DFT results

the gas-phase reaction InMe2Ph → InMe2 + Ph by ωB97M-V//PBE0-D3(BJ) (remark: not checked against measurements) → bond dissociation enthalpy at 298 K 315.0 kJ/mol, Gibbs energy of reaction at 298 K and 1 bar 262 kJ/mol, Gibbs energy of reaction at 500 K and 1 bar 224 kJ/mol, Gibbs energy of reaction at 700 K and 1 bar 186 kJ/mol
gas-phase reaction SnH3Et → SnH3 + Et by ωB97M-V//PBE0-D3(BJ) → bond dissociation enthalpy at 298 K 267.8 kJ/mol, Gibbs energy of reaction at 298 K and 1 bar 217 kJ/mol, Gibbs energy of reaction at 500 K and 1 bar 182 kJ/mol, Gibbs energy of reaction at 700 K and 1 bar 147 kJ/mol
gas-phase reaction MnCp(C2H4)(CO)2 → MnCp(CO)2 + C2H4 by PBE0-D3(BJ) (remark: this method missed its lab check; a ground state's spin is unsure) → bond dissociation enthalpy at 298 K 118.4 kJ/mol, reaction entropy at 298 K and 1 bar 196 J/(mol K)
gas-phase reaction IrI3 → IrI2 + I by ωB97M-V//PBE0-D3(BJ) (remark: not checked against measurements; a ground state's spin is unsure; spin-orbit coupling is treated only roughly) → bond dissociation enthalpy at 298 K 133.3 kJ/mol, Gibbs energy of reaction at 298 K and 1 bar 102 kJ/mol, Gibbs energy of reaction at 500 K and 1 bar 80 kJ/mol, Gibbs energy of reaction at 700 K and 1 bar 58 kJ/mol
gas-phase reaction NbF4 → NbF3 + F by CCSD(T)//PBE0-D3(BJ) (remark: not checked against measurements; a ground state's spin is unsure) → bond dissociation enthalpy at 298 K 549.8 kJ/mol
the gas-phase reaction SnMe3(SMe) → SnMe3 + SMe by CCSD(T)//PBE0-D3(BJ) (remark: not checked against measurements) → bond dissociation enthalpy at 298 K 300.9 kJ/mol
gas-phase reaction ScCp2(NCO) → ScCp2 + NCO by ωB97M-V//PBE0-D3(BJ) (remark: not checked against measurements) → bond dissociation enthalpy at 298 K 481.6 kJ/mol, Gibbs energy of reaction at 298 K and 1 bar 430 kJ/mol, Gibbs energy of reaction at 500 K and 1 bar 394 kJ/mol, Gibbs energy of reaction at 700 K and 1 bar 359 kJ/mol
gas-phase reaction La(guan)3 → La(guan)2 + guan, guan: N,N'-diisopropyl-2-dimethylamidoguanidinato by ωB97M-V//PBE0-D3(BJ) (remark: not checked against measurements; the functionals disagree widely) → bond dissociation enthalpy at 298 K 493.5 kJ/mol, Gibbs energy of reaction at 298 K and 1 bar 422 kJ/mol, Gibbs energy of reaction at 500 K and 1 bar 370 kJ/mol, Gibbs energy of reaction at 700 K and 1 bar 318 kJ/mol
gas-phase reaction AlEt3(thf) → AlEt3 + THF, thf: tetrahydrofuran by ωB97M(2)//PBE0-D3(BJ) (remark: this method missed its lab check) → bond dissociation enthalpy at 298 K 96.9 kJ/mol
gas-phase reaction Ir(Me-amd)3 → Ir(Me-amd)2 + Me-amd, Me-amd: N,N'-dimethylacetamidinato by ωB97M(2)//PBE0-D3(BJ) (remark: not checked against measurements) → bond dissociation enthalpy at 298 K 287.8 kJ/mol
gas-phase reaction BMe2I → BMe2 + I by CCSD(T)//PBE0-D3(BJ) (remark: not checked against measurements) → bond dissociation enthalpy at 298 K 359.5 kJ/mol
gas-phase reaction SbCl3(NH3) → SbCl3 + NH3 by CCSD(T)//PBE0-D3(BJ) (remark: not checked against measurements) → bond dissociation enthalpy at 298 K 36.8 kJ/mol
gas-phase reaction PdMe2(cod) → PdMe2 + cod, cod: 1,5-cyclooctadiene by CCSD(T)//PBE0-D3(BJ) (remark: not checked against measurements) → bond dissociation enthalpy at 298 K 174.4 kJ/mol
gas-phase reaction GaMe2(SiH3) → GaMe(SiH3) + Me by ωB97M(2)//PBE0-D3(BJ) (remark: not checked against measurements) → bond dissociation enthalpy at 298 K 312.8 kJ/mol
gas-phase reaction Ni(OAc)2 → Ni(OAc) + OAc by r2SCAN-D4//PBE0-D3(BJ) (remark: not checked against measurements; a ground state's spin is unsure) → bond dissociation enthalpy at 298 K 405.8 kJ/mol
gas-phase reaction ZrF(OMe)3 → ZrF(OMe)2 + OMe by ωB97M-V//PBE0-D3(BJ) (remark: not checked against measurements) → bond dissociation enthalpy at 298 K 472.2 kJ/mol, Gibbs energy of reaction at 298 K and 1 bar 415 kJ/mol, Gibbs energy of reaction at 500 K and 1 bar 373 kJ/mol, Gibbs energy of reaction at 700 K and 1 bar 332 kJ/mol
gas-phase reaction SeH(NEt2) → SeH + NEt2 by r2SCAN-D4//PBE0-D3(BJ) (remark: not checked against measurements) → bond dissociation enthalpy at 298 K 178.0 kJ/mol
gas-phase reaction Hf(NMe2)4(OH2) → Hf(NMe2)4 + H2O by PBE0-D3(BJ) (remark: not checked against measurements; a species has a lower, rearranged form) → bond dissociation enthalpy at 298 K 27.4 kJ/mol, reaction entropy at 298 K and 1 bar 149 J/(mol K)
gas-phase reaction ReCp(CO)2(NCMe) → ReCp(CO)2 + MeCN, NCMe: acetonitrile by PBE0-D3(BJ) (remark: not checked against measurements) → bond dissociation enthalpy at 298 K 183.8 kJ/mol, reaction entropy at 298 K and 1 bar 144 J/(mol K)
gas-phase reaction WF4(OH)2 → WF4(OH) + OH by ωB97M(2)//PBE0-D3(BJ) (remark: not checked against measurements) → bond dissociation enthalpy at 298 K 373.9 kJ/mol
gas-phase reaction Zr(CF3)(NMe2)3 → Zr(NMe2)3 + CF3 by ωB97M-V//PBE0-D3(BJ) (remark: not checked against measurements) → bond dissociation enthalpy at 298 K 348.7 kJ/mol, Gibbs energy of reaction at 298 K and 1 bar 295 kJ/mol, Gibbs energy of reaction at 500 K and 1 bar 257 kJ/mol, Gibbs energy of reaction at 700 K and 1 bar 219 kJ/mol
gas-phase reaction MoCl4(PMe3)2 → MoCl4(PMe3) + PMe3 by ωB97M(2)//PBE0-D3(BJ) (remark: this method missed its lab check) → bond dissociation enthalpy at 298 K 132.5 kJ/mol
gas-phase reaction HfCl3I → HfCl3 + I by PBE0-D3(BJ) (remark: not checked against measurements) → bond dissociation enthalpy at 298 K 350.0 kJ/mol, reaction entropy at 298 K and 1 bar 132 J/(mol K)
gas-phase reaction MoO2Cl2(NHMe2) → MoO2Cl2 + HNMe2 by CCSD(T)//PBE0-D3(BJ) → bond dissociation enthalpy at 298 K 99.4 kJ/mol
gas-phase reaction Bi(vinyl)Cl2 → BiCl2 + vinyl by ωB97M-V//PBE0-D3(BJ) (remark: not checked against measurements) → bond dissociation enthalpy at 298 K 232.6 kJ/mol, Gibbs energy of reaction at 298 K and 1 bar 183 kJ/mol, Gibbs energy of reaction at 500 K and 1 bar 148 kJ/mol, Gibbs energy of reaction at 700 K and 1 bar 113 kJ/mol
the gas-phase reaction SnH2 → SnH + H by CCSD(T)//PBE0-D3(BJ) (remark: spin-orbit coupling is treated only roughly) → bond dissociation enthalpy at 298 K 252.9 kJ/mol
the gas-phase reaction HfCl3 → HfCl2 + Cl by ωB97M(2)//PBE0-D3(BJ) (remark: not checked against measurements) → bond dissociation enthalpy at 298 K 498.9 kJ/mol
gas-phase reaction ZrCl4(PMe3) → ZrCl4 + PMe3 by PBE0-D3(BJ) (remark: not checked against measurements) → bond dissociation enthalpy at 298 K 105.1 kJ/mol, reaction entropy at 298 K and 1 bar 157 J/(mol K)
gas-phase reaction SiH3(CH2tBu) → SiH3 + CH2tBu by ωB97M(2)//PBE0-D3(BJ) → bond dissociation enthalpy at 298 K 362.1 kJ/mol
gas-phase reaction SOCl2 → SOCl + Cl by PBE0-D3(BJ) (remark: not checked against measurements) → bond dissociation enthalpy at 298 K 215.8 kJ/mol, reaction entropy at 298 K and 1 bar 136 J/(mol K)
gas-phase reaction Si(NH2)3(NMe2) → Si(NH2)3 + NMe2 by r2SCAN-D4//PBE0-D3(BJ) (remark: not checked against measurements) → bond dissociation enthalpy at 298 K 377.6 kJ/mol
gas-phase reaction AlMe2Et → AlMeEt + Me by ωB97M(2)//PBE0-D3(BJ) (remark: not checked against measurements) → bond dissociation enthalpy at 298 K 351.0 kJ/mol